ordered In0.5Al0.5P (No. 156) by PBEsol => computed Eg 1.4 eV [experiment: In0.5Al0.5P (alloy, F-43m): smallest direct gap 2.61 eV (film, 6e+17 carriers per cm³, p-type cladding layer in laser structure, photoreflectance)]
NaLaZr2O6 (No. 123), on the lattice of NaLaTi2O6 by HSE06 => computed min. direct gap 4.907 eV
SnSi5 (No. 156) by GFN1-xTB (tight binding) (remark: without LO-TO splitting) => top zone-centre optical mode 468 1/cm
LiNi2Si3 (I41/amd) by PBE => magnetic moment 0.0 μB per atom
ceria (CeO2) (No. 225), +4.5% shear strain between [110] and [001] by PBE => total (electronic + ionic) dielectric constant 31 [experiment: unstrained CeO2 (Fm-3m): static permittivity 21.2]
ordered In0.5Ga0.5S (No. 187), at 2 GPa by PBE+D3(BJ) (remark: doubtful) => ε∞ (isotropic average) 7.264
RbPdIn (No. 216), at 1.5 GPa by MACE-MPA-0 (machine-learned potential) => atomic volume 30 Å³/atom
MgZnO2 (P3m1) by PBE0@PBE => computed Eg 4.3 eV [experiment: Mg0.5Zn0.5O (alloy): band gap 4.5 eV (film)]
In3NAs2 (P3m1) by r2SCAN => atomic volume 24 Å³/atom
dhcp Co (P63/mmc) by r2SCAN => wavenumber of the lowest-lying optical phonon at the Brillouin zone centre (negative if imaginary) 104.2 1/cm
ordered Ba0.5Ca0.5F2 (No. 166) by MACE-MPA-0 (machine-learned potential) => atomic volume 17 Å³/atom
TaW6N7 (No. 148) by MACE-MPA-0 (machine-learned potential) => C11 367.1 GPa, C12 417.0 GPa, C13 303.2 GPa, C33 337.2 GPa, C44 -84.13 GPa
CoPd2Si6 (P-3m1) by SevenNet-l3i5 (machine-learned potential) (remark: doubtful: it relaxed to a cell whose proportions differ from the given one's by over 8%) => Voigt–Reuss–Hill shear modulus 17.30 GPa, Young's modulus E in the Hill approximation 49.70 GPa, C11 150.1 GPa, C12 113.1 GPa, C13 119.5 GPa, C33 163.6 GPa
MoSeTe (No. 186) by r2SCAN+D3(BJ) => atomic volume 23 Å³/atom
Ni2InBi (No. 31), +3.6% uniaxial strain along [010] by PBEsol => maximum first-shell Ni–neighbour separation r_max 2.893 Å, ⟨ε⊥⟩ -1.270 %
AlBNSb (No. 25) by PBE+D3(BJ) => heat of formation 0.1 eV/atom
InAl5Sb6 (No. 21), +3.6% uniaxial strain along [100] by PBEsol => atomic volume 30 Å³/atom
AgLi3Se2 (No. 166) by PBEsol => atomic volume 17 Å³/atom
PdNi3Ge2Si2 (No. 6), -1% uniaxial strain along [100] by PBE => atomic volume 14 Å³/atom
TiAgAl2 (No. 123), at 4.5 GPa by EAM (force field) (remark: doubtful: it relaxed to a cell whose proportions differ from the given one's by over 8%; without LO-TO splitting) => top zone-centre optical mode 302 1/cm
AuInSi (I4mm), on the lattice of CuInSi by PBE => electronic density of states near the Fermi level (within about 0.2 eV) 0.369 states/eV per atom, average electron speed at the Fermi level 11.25 10⁵ m/s
Bi2STe2, sheet by MACE-MPA-0 (machine-learned potential) (remark: without LO-TO splitting) => top zone-centre optical mode 216 1/cm
hafnium oxide (No. 164), +1.8% shear strain between [11-20] and [0001] by PBE+D3(BJ) => wavenumber of the lowest-lying optical phonon at the Brillouin zone centre (negative if imaginary) 279.7 1/cm, ε∞ (isotropic average) 4.031, static refractive index n(0) averaged over directions 2.008 [experiment: unstrained HfO2 (phase not stated): electronic permittivity 4 (from refractive index squared), refractive index 2.122 (at 589 nm)]
ordered PbS0.5Se0.5 (No. 166) by PET-OMat-S (machine-learned potential) => wavenumber of the lowest-lying optical phonon at the Brillouin zone centre (negative if imaginary) 31.32 1/cm
LiPd2Sn2 (No. 129) by PBEsol => heat of formation -0.4 eV/atom
ordered GaP0.4As0.4Sb0.2 (No. 8), -3% biaxial strain in the (001) plane by MACE-MPA-0 (machine-learned potential) => strain energy 15.16 meV per atom, avg. in-plane stress (+ = tension) -3.511 GPa
PdCo5 (P-6m2), +1.2% biaxial strain in the (11-20) plane by PBE => atomic volume 12 Å³/atom
HfTi3O8 (Cm), +2.4% biaxial strain in the (010) plane, other dimensions held by GFN1-xTB (tight binding) (remark: doubtful) => electron effective mass m* 3.18 m₀
CoV2 (No. 225) by MACE-MPA-0 (machine-learned potential) => wavenumber of the lowest-lying optical phonon at the Brillouin zone centre (negative if imaginary) 146.7 1/cm
Sn3SSe2 (No. 71) by PBEsol => atomic volume 25 Å³/atom
ordered In0.5Ga0.5S0.5Se0.5, sheet by r2SCAN => ionisation energy 6.3 eV
CdSnMgO3 (No. 99), at 4 GPa by GW (G0W0 from PBE) => computed min. direct gap 2.050 eV